First-principles data

An ordered monolayer of the amine C4H11N (R-NH2 → RNH2*, R = butyl) on bare Pd(111) surface (4.36 × 10¹⁴ molecules/cm², 2 per cell) was studied in rev-vdW-DF2 (remark: this kind of calculation missed its lab check; r2SCAN+rVV10's magnetism here may be an artefact), where its d_SAM (top uncoated-surface atom to top adsorbate atom, excl. H) equals 5.7 angstrom.
An ordered monolayer of the carboxylic acid C19H38O2 (R-COOH → RCOO* + ½ H2, R = octadecyl) on bare Re(0001) (4.36 molecules per nm², 2 per cell) was studied in rev-vdW-DF2 (remark: this kind of calculation missed its lab check), where its d_SAM (top uncoated-surface atom to top adsorbate atom, excl. H) equals 20.6 angstrom.
An ordered monolayer of the phosphonic acid C10H6F17O3P (R-PO(OH)2 → RPO3H* + ½ H2, R = 1H,1H,2H,2H-perfluorodecyl) on bare Ru(0001) surface (2.65 × 10¹⁴ molecules/cm², 1 per cell) was studied in rev-vdW-DF2 (remark: this kind of calculation missed its lab check), where its d_SAM (top uncoated-surface atom to top adsorbate atom, excl. H) equals 12.9 angstrom.
Within rev-vdW-DF2, an ordered monolayer of C6H6O (R-OH → RO* + H*, R = phenyl, H* on a surface anion) on bare wurtzite ZnO(10-10) (2.98 molecules per nm², 1 per cell) (remark: this kind of calculation missed its lab check) is found to have a d_SAM (top uncoated-surface atom to top adsorbate atom, excl. H) of 3.4 angstrom.
An ordered monolayer of the sulfonic acid C8H18O3S (R-SO3H → RSO3* + ½ H2, R = octyl) on bare Ir(111) (5.24 molecules per nm², 1 per cell) was studied in rev-vdW-DF2 (remark: this kind of calculation missed its lab check), where its d_SAM (top uncoated-surface atom to top adsorbate atom, excl. H) equals 12.0 angstrom.
Within rev-vdW-DF2, an ordered monolayer of the thiol C12H10S (R-SH → RS* + H*, R = biphenyl-4-yl, H* on a surface anion) on bare rutile TiO2(110) (2.61 molecules per nm², 1 per cell) (remark: this kind of calculation missed its lab check; sensitive to the slab's thickness) is found to have a d_SAM (top uncoated-surface atom to top adsorbate atom, excl. H) of 6.3 angstrom.
An ordered monolayer of the phosphonic acid C8H19O3P (R-PO(OH)2 → RPO3H* + H*, R = octyl, H* on a surface anion) on bare MgO(100) (3.25 molecules per nm², 2 per cell) was studied in rev-vdW-DF2 (remark: this kind of calculation missed its lab check), where its d_SAM (top uncoated-surface atom to top adsorbate atom, excl. H) equals 9.4 angstrom.
An ordered monolayer of C6H6O (R-OH → RO* + H*, R = phenyl, H* on a surface anion) on unmodified WO3(001) in the monoclinic phase (1.84 × 10¹⁴ molecules/cm², 1 per cell) was studied in rev-vdW-DF2 (remark: this kind of calculation missed its lab check; protons moved, so the layer isn't quite the equation's product), where its d_SAM (top uncoated-surface atom to top adsorbate atom, excl. H) equals 3.0 angstrom.
Within rev-vdW-DF2, an ordered monolayer of the phosphonic acid C12H27O3P (R-PO(OH)2 → RPO3H* + H*, R = dodecyl, H* on a surface anion) on bare tetragonal SrTiO3(001), SrO-ended (2.2 × 10¹⁴ molecules/cm², 2 per cell) (remark: this kind of calculation missed its lab check; protons moved, so the layer isn't quite the equation's product; includes a rearrangement of the surface) is found to have a d_SAM (top uncoated-surface atom to top adsorbate atom, excl. H) of 9.3 angstrom.
An ordered monolayer of the thiol C7H8S (R-SH → RS* + ½ H2, R = benzyl) on bare Pt(111) (3.75 molecules per nm², 1 per cell) was studied in rev-vdW-DF2 (remark: this kind of calculation missed its lab check), where its d_SAM (top uncoated-surface atom to top adsorbate atom, excl. H) equals 6.2 angstrom.
Within rev-vdW-DF2, an ordered monolayer of the carboxylic acid C13H26O2 (R-COOH → RCOO* + ½ H2, R = dodecyl) on bare CoSi2(111), ending in a Si-Co-Si trilayer (5.47 molecules per nm², 2 per cell) (remark: this kind of calculation missed its lab check; includes a rearrangement of the surface) is found to have a d_SAM (top uncoated-surface atom to top adsorbate atom, excl. H) of 16.7 angstrom.
An ordered monolayer of the carboxylic acid C19H38O2 (R-COOH → RCOO* + H*, R = octadecyl, H* on a surface anion) on bare α-Al2O3(1-102) slab (4.11 × 10¹⁴ molecules/cm², 1 per cell) was studied in rev-vdW-DF2 (remark: this kind of calculation missed its lab check), where its d_SAM (top uncoated-surface atom to top adsorbate atom, excl. H) equals 17.7 angstrom.
Within rev-vdW-DF2, an ordered monolayer of the carboxylic acid C9H18O2 (R-COOH → RCOO* + ½ H2, R = octyl) on bare RuAl(110) (3.99 molecules per nm², 1 per cell) (remark: this kind of calculation missed its lab check; r2SCAN+rVV10's magnetism here may be an artefact) is found to have a d_SAM (top uncoated-surface atom to top adsorbate atom, excl. H) of 10.0 angstrom.
An ordered monolayer of the sulfonic acid C4H10O3S (R-SO3H → RSO3* + H*, R = butyl, H* on a surface anion) on bare GaN(10-10) surface (3.04 × 10¹⁴ molecules/cm², 1 per cell) was studied in rev-vdW-DF2 (remark: this kind of calculation missed its lab check), where its d_SAM (top uncoated-surface atom to top adsorbate atom, excl. H) equals 5.4 angstrom.
An ordered monolayer of the thiol C18H38S (R-SH → RS* + ½ H2, R = octadecyl) on bare Ti(0001) surface (4.49 × 10¹⁴ molecules/cm², 1 per cell) was studied in rev-vdW-DF2 (remark: this kind of calculation missed its lab check; r2SCAN+rVV10's magnetism here may be an artefact; without spin, though the layer may be magnetic), where its d_SAM (top uncoated-surface atom to top adsorbate atom, excl. H) equals 19.8 angstrom.
An ordered monolayer of the alcohol C12H26O (R-OH → RO* + ½ H2, R = dodecyl) on bare Au(111) surface (3.92 × 10¹⁴ molecules/cm², 2 per cell) was studied in rev-vdW-DF2 (remark: this kind of calculation missed its lab check; without the herringbone reconstruction), where its d_SAM (top uncoated-surface atom to top adsorbate atom, excl. H) equals 11.9 angstrom.
Within rev-vdW-DF2, an ordered monolayer of the phosphonic acid C6H7O3P (R-PO(OH)2 → RPO3H* + ½ H2, R = phenyl) on bare TiC(100) surface (3.57 × 10¹⁴ molecules/cm², 1 per cell) (remark: this kind of calculation missed its lab check) is found to have a d_SAM (top uncoated-surface atom to top adsorbate atom, excl. H) of 6.7 angstrom.
Within rev-vdW-DF2, an ordered monolayer of the alcohol C12H26O (R-OH → RO* + ½ H2, R = dodecyl) on bare Ag(111) (3.97 molecules per nm², 2 per cell) (remark: this kind of calculation missed its lab check) is found to have a d_SAM (top uncoated-surface atom to top adsorbate atom, excl. H) of 12.5 angstrom.
An ordered monolayer of the alkyne C8H6 (R-C≡CH → RCC* + ½ H2, R = phenyl) on bare Cu(100) surface (5.26 × 10¹⁴ molecules/cm², 2 per cell) was studied in rev-vdW-DF2 (remark: this kind of calculation missed its lab check), where its d_SAM (top uncoated-surface atom to top adsorbate atom, excl. H) equals 6.0 angstrom.
Within rev-vdW-DF2, an ordered monolayer of the alkene C14H28 (Ge-H* + R-CH=CH2 → Ge-CH2CH2R*, R = dodecyl) on (111) face of Ge with one Ge–H bond per top-layer atom (4.81 × 10¹⁴ molecules/cm², 2 per cell) (remark: this kind of calculation missed its lab check) is found to have a d_SAM (top uncoated-surface atom to top adsorbate atom, excl. H) of 15.6 angstrom.
An ordered monolayer of the silanetriol C18H40O3Si (O-H* + R-Si(OH)3 → O-Si(OH)2R* + H2O, R = octadecyl) on hydroxylated monoclinic HfO2(001), with 7.6 bridging OH per nm² (3.79 molecules per nm², 1 per cell) was studied in rev-vdW-DF2 (remark: this kind of calculation missed its lab check; the silanes aren't cross-linked), where its d_SAM (top uncoated-surface atom to top adsorbate atom, excl. H) equals 16.8 angstrom.
An ordered monolayer of the carboxylic acid C13H23F3O2 (R-COOH → RCOO* + H*, R = 12,12,12-trifluorododecyl, H* on a surface anion) on bare rutile SnO2(110) (3.11 molecules per nm², 2 per cell) was studied in rev-vdW-DF2 (remark: this kind of calculation missed its lab check; sensitive to the slab's thickness), where its d_SAM (top uncoated-surface atom to top adsorbate atom, excl. H) equals 11.7 angstrom.
Within rev-vdW-DF2, an ordered monolayer of the alkyne C6H10 (C-H* + R-C≡CH → C-CH=CHR*, R = butyl) on H-passivated diamond(111) surface, with every outermost C atom capped by one H (3.65 × 10¹⁴ molecules/cm², 1 per cell) (remark: this kind of calculation missed its lab check) is found to have a d_SAM (top uncoated-surface atom to top adsorbate atom, excl. H) of 6.1 angstrom.